Simulation summary

Q: What does DFT-PBE give for WTi3Si4 in No. 25 ((001) in-plane biaxial strain of -1%)?
A: The theoretical band gap is 0.00 eV.

Task: estimate the DFT (LDA) result for SnSiO4 in No. 65 (+1.5% (001) biaxial strain, out-of-plane dimension fixed).
Answer: theoretical band gap 1.38 eV

Q: What does WC give for AgCuIn4 in No. 97?
A: The theoretical band gap is 0.00 eV.

Q: What does LAK give for Au3Cu3Sn2 in No. 166?
A: The theoretical band gap is 0.00 eV.